We ran PBE0-D3(BJ) on the gas-phase reaction ScCp2(OMe) → ScCp2 + OMe and found that its d_reactant(Sc-O), leaving ligand is 1.887 angstrom, its total Wiberg-Mayer bond index to the leaving ligand is 0.91, its relaxed stretching force constant of the bond being broken is 269 N/m, its Bader charge of the leaving ligand in the reactant is -0.69 e and its bond snapping energy (electronic, unrelaxed fragments) is 459 kJ mol⁻¹.
When the gas-phase reaction Sc(thd)3 → Sc(thd)2 + thd (thd: 2,2,6,6-tetramethyl-3,5-heptanedionato) is calculated with PBE0-D3(BJ), the d_reactant(Sc-O), leaving ligand is 2.085 angstrom, the total Wiberg-Mayer bond index to the leaving ligand is 0.84, the Bader charge of the leaving ligand in the reactant is -0.75 e and the bond snapping energy (electronic, unrelaxed fragments) is 618 kJ mol⁻¹.